{"formula": "HgZnSeS", "sg": "R3m, #160", "case": "2 + 2 superlattice", "xc": "PBE", "ΔHf [eV atom⁻¹]": -0.4}
{"formula": "InAl2PAs2", "sg": "Imm2", "xc": "PBE+D3", "remark": "doubtful: it includes the strain energy of another functional's geometry", "ΔHf [eV atom⁻¹]": -0.4}
{"formula": "SnS2", "case": "sheet", "xc": "PBE+D3(BJ)", "ΔHf [eV atom⁻¹]": -0.5}
{"formula": "tantalum tungsten molybdenum phosphide (TaWMo2P4)", "sg": "Pmm2, #25", "xc": "PBE", "ΔHf [eV atom⁻¹]": -0.7}
{"formula": "Mg2SnGeO6", "sg": "Pm", "case": "2 + 2 superlattice", "xc": "SevenNet-l3i5 (machine-learned potential)", "ΔHf [eV atom⁻¹]": -1.9}
{"formula": "HfTiCN", "sg": "P-6m2, #187", "case": "2 + 2 superlattice", "xc": "LDA", "ΔHf [eV atom⁻¹]": -1.4}
{"formula": "Ru2IrCo intermetallic", "sg": "I4/mmm, #139", "xc": "MACE-MPA-0 (machine-learned potential)", "ΔHf [eV atom⁻¹]": 0.1}
{"formula": "HfZrCoP", "sg": "P-1", "case": "2 + 2 superlattice", "xc": "MACE-MPA-0 (machine-learned potential)", "ΔHf [eV atom⁻¹]": -0.9}
{"formula": "FeCo2BSn", "sg": "P4/mmm, #123", "xc": "r2SCAN", "remark": "doubtful: it includes the strain energy of another functional's geometry", "ΔHf [eV atom⁻¹]": 0.1}
{"formula": "Mg6O4SeS", "sg": "P-3m1, #164", "case": "1 + 1 superlattice", "xc": "PBEsol", "ΔHf [eV atom⁻¹]": -2.1}
{"formula": "rhombohedral lanthanum aluminate", "xc": "PBEsol", "ΔHf [eV atom⁻¹]": -3.5, "lab value": "formation enthalpy = -1801.6 kJ/mol (perovskite, 298 K)"}
{"formula": "Ta4NbVN6", "sg": "P-6", "case": "1 + 1 superlattice", "xc": "LDA", "remark": "doubtful: it includes the strain energy of another functional's geometry", "ΔHf [eV atom⁻¹]": -1.5}
{"formula": "tetragonal silver indium selenide", "xc": "PBEsol", "ΔHf [eV atom⁻¹]": -0.4, "lab value": "formation enthalpy = -241.8 kJ/mol"}
{"formula": "A15 Mo3Pt", "sg": "Pm-3n, #223", "xc": "PBE", "ΔHf [eV atom⁻¹]": -0.1}
{"formula": "Mo2W2SeTe7", "sg": "Pm, #6", "case": "1 + 1 superlattice", "xc": "PBE", "remark": "doubtful: it includes the strain energy of another functional's geometry", "ΔHf [eV atom⁻¹]": -0.2}
{"formula": "palladium cobalt silicide (PdCoSi2)", "sg": "Pmc21, #26", "xc": "PBE", "ΔHf [eV atom⁻¹]": -0.5}
{"formula": "Ti2AlBi intermetallic", "sg": "Pmma, #51", "xc": "PBE", "ΔHf [eV atom⁻¹]": -0.1}
{"formula": "Nb2NO", "sg": "R-3m, #166", "xc": "r2SCAN", "remark": "doubtful: it includes the strain energy of another functional's geometry", "ΔHf [eV atom⁻¹]": -1.4}
{"formula": "tantalum niobium vanadium carbide (Ta2NbVC2)", "sg": "P3m1, #156", "case": "1 + 1 superlattice", "xc": "PBEsol", "remark": "doubtful: it includes the strain energy of another functional's geometry", "ΔHf [eV atom⁻¹]": -0.6}
{"formula": "half-Heusler TiNiGe", "xc": "PET-OMat-S (machine-learned potential)", "ΔHf [eV atom⁻¹]": -0.7}
{"formula": "CuPt-ordered In2AsSb", "sg": "R3m", "xc": "r2SCAN", "ΔHf [eV atom⁻¹]": -0.3}
{"formula": "NiRuGeSi", "sg": "P1, #1", "case": "4 + 4 superlattice", "xc": "PBE", "ΔHf [eV atom⁻¹]": -0.4}
{"formula": "HfZrCN", "sg": "P3m1, #156", "xc": "vdW-DF-cx", "ΔHf [eV atom⁻¹]": -1.5}
{"formula": "Ta4Se7S", "sg": "Cm, #8", "xc": "PBE+D3(BJ)", "ΔHf [eV atom⁻¹]": -0.8}